First-principles data

Formula	Symmetry	Case	Functional	Electron effective mass [m_e]
silver gallium sulfide (AgGaS₂)	No. 160	at the lattice parameters of AgAlS₂	HSEsol	0.29
Ta3N5	Cmcm	+3% uniaxial strain along [100]	DFT-PBEsol	0.38